{"compound": "amorphous indium-zinc oxide (5:1 In:Zn)", "system": "O atom (bonded to 5 In; to 4 In without the defect; 3.98 Å from the defect) at an O vacancy (charge 0; the missing O was bonded to 2 In and 1 Zn; nearest metals Zn at 1.7 Å, In at 2.1 Å, In at 2.5 Å, Zn at 2.7 Å and In at 3.0 Å)", "method": "r2SCAN", "remark": "not checked against measurements; a learned potential made the glass; it may ionize in a larger cell; with the core hole its sign may differ", "initial-state contribution to the O 1s binding energy shift from the average over O atoms in the defect-free film [eV]": -0.04, "initial-state ΔBE(O 1s) vs. the same atom without the defect [eV]": 0.03}
{"compound": "corundum (aluminium oxide)", "system": "Zr–Zn defect pair (Zr_Al–Zn_Al), defect charge -1, electron spin 1/2, point symmetry ~C1", "method": "r2SCAN on HSE06 geometries", "total aluminum spin population [electrons]": 0.03, "total oxygen spin population [electrons]": 0.26, "total zinc spin population [electrons]": 0.01, "total zirconium spin population [electrons]": 0.70}
{"compound": "AlIr", "space_group": "Pm-3m, cubic", "system": "vacancy-mediated migration of Cd, replacing iridium, with an iridium-site vacancy as its partner", "method": "r2SCAN", "remark": "not checked against measurements; the ideal crystal is unstable in this method", "vacancy–solute binding energy, positive for attraction [eV]": 0.10}
{"compound": "[Fe(CH2N5)2(H2O)4](aq)", "system": "octahedral, quintet, ligand bound by 2 ring N; ligand, in any protonation state: 5-aminotetrazolate", "method": "ωB97M-V/SMD//B3LYP-D4 with no outer waters", "IAO partial charge of Fe [e]": 1.40, "mean intrinsic atomic orbital charge per 5-aminotetrazolate ligand [e]": -0.78, "mean net charge per inner-sphere water molecule in the intrinsic atomic orbital basis [e]": 0.04, "IAO charge on the most positive H [e]": 0.430, "Fe atomic spin density": 3.78}
{"compound": "zirconium(III) nitride", "space_group": "Fm-3m, cubic", "system": "isolated 1.78 nm thick (110) slab, 11-layer slab at 300 K, current in the [001] direction", "method": "r2SCAN", "remark": "not checked against measurements; magnetic here, unlike the bulk, perhaps spuriously", "G_ball/W [G₀/nm]": 20.0, "ballistic conductance per unit area [×10¹⁵ S/m²]": 0.869, "(G_bal/A)/(G_bal/A)_bulk": 0.828, "fraction of bulk conductivity at the same constant scattering time": 0.695, "relative contribution of the majority spin channel to the total ballistic conductance [%]": 51}
{"compound": "interstitial B at the coincidence interface of RhAl(110) with O-terminated α-quartz SiO2(0001)", "system": "one solute atom per 1.25 nm², matched at 10:6 surface cells, rotated by 0°, SiO2 strained by 0.9% and -1.1%", "method": "RPBE", "remark": "the same calculation in r2SCAN missed its lab check; an idealized interface, with no sites tried inside the SiO2; the partner has distorted; a lower structure may exist; the fracture surfaces are metastable; the conductor would break within itself first; the bare oxygen-rich face may have a lower form", "ΔW_sep per solute atom (Rice-Wang), solute on the RhAl fracture surface, negative for embrittlement [eV]": 0.57}
{"compound": "a-InGaZnO4 (low density, 5.24 g/cc)", "system": "metal with a share of the trapped electrons at interstitial H (charge -1; with two electrons trapped on metals)", "method": "r2SCAN", "remark": "such values missed their lab check, which had only other elements; a learned potential made the glass; some sites may ionize in a larger cell; some sites aren't minima in HSE06; most sites include a lasting rearrangement of the glass; most sites are probably less stable than at charge +1", "mean absolute nuclear quadrupole coupling constant C_Q of indium-115 across 37 sites where that atom is indium [MHz]": 304, "lowest absolute value of C_Q(¹¹⁵In) across 37 sites occupied by indium [MHz]": 111, "¹¹⁵In C_Q magnitude (max. of 37 In sites) [MHz]": 479, "1σ spread in the magnitude of C_Q(¹¹⁵In) across 37 In sites [MHz]": 88, "¹¹⁵In C_Q magnitude (mean of the 14 sites with 4 O neighbors) [MHz]": 285}
{"compound": "monoclinic HfO2", "space_group": "P21/c", "system": "Sn on Hf's site next to Y on Hf's site, in its lowest form at each charge", "method": "HSE06", "remark": "the supercell may bias an open shell's anisotropy; not checked against measurements", "CTL (+1/0) referenced to the valence band edge, cell volume changed hydrostatically by -1.5% [eV]": 0.261, "CTL (+1/0) referenced to the valence band edge, cell volume changed hydrostatically by +1.5% [eV]": 0.300, "Fermi level above E_V at which the stable charge state changes between +1 and 0, with -2% biaxial strain in the (001) plane [eV]": 0.330, "Fermi level above E_V at which the stable charge state changes between +1 and 0, with +2% biaxial strain in the (001) plane [eV]": 0.310, "defect level E(+1/0) − E_v, uniaxially stressed along [100] to -1% strain [eV]": 0.279, "defect level E(+1/0) − E_v, uniaxially stressed along [100] to +1% strain [eV]": 0.280}
{"compound": "(CH3)2NNH2* dissociation into N(CH3)2* and NH2* on I-precovered Mo(110) (5.3 I/nm²)", "system": "slab area 1.12 × 10⁻¹⁴ cm² per cell", "method": "RPBE//rev-vdW-DF2", "remark": "the barrier may be too high, as the path starts above the reactants' lowest state; the layer rearranges into a higher form than its reference, and a lower one may exist; the reactant is unbound in this method, so this means little", "activation energy from the adsorbed reactant [eV]": 1.23}
{"compound": "magnesium monoxide", "space_group": "Fm-3m, cubic", "system": "As in an interstitial position, N_defect = 1e20 cm^-3, charge state -1, free-carrier scattering omitted", "method": "PBEsol (partly with r2SCAN force constants) + T-matrix and Boltzmann transport", "remark": "the same calculation in r2SCAN missed its lab check on dopants that give free carriers; the defect's scattering is probably a little low", "reduction in lattice thermal conductivity at 300 K [%]": 48, "additional thermal resistivity at 300 K [m K/kW]": 17}
{"compound": "bare GaN(10-10)", "system": "ordered monolayer of the alcohol C18H38O (R-OH → RO* + H*, R = octadecyl, H* on a surface anion), 3.04 molecules per nm², 1 per cell", "method": "r2SCAN+rVV10 on rev-vdW-DF2 geometries", "remark": "this kind of calculation missed its lab check; such changes were mostly too negative", "work function shift relative to the uncoated surface, from the vacuum potential step in the absence of band bending [eV]": -0.12}
{"compound": "wurtzite Al0.67Sc0.33N(0001) film sandwiched between two Mo(110) electrodes under short-circuit boundary conditions", "system": "8 cation planes thick, ordered alloy with zigzag chains of the rarer cation, bcc Mo strained to fit the film, abrupt single-domain model, with Al in place of the metal of the electrode's first plane at its top interface, polarized toward the top interface, at the interface that the polarization points away from", "method": "r2SCAN+rVV10", "remark": "not checked against measurements; an electrode reconstructed", "height of the first electrode layer above the film's outermost cations [Å]": 2.55, "Δz_buckling (first electrode layer) [Å]": 0.29, "Q_Bader/A of the electrode's nearer half [e/nm²]": 3.35, "mean N Bader charge (outermost N sites of the film) [e]": -2.01, "Δz_max of the film's N beyond its outermost cations [Å]": 0.86}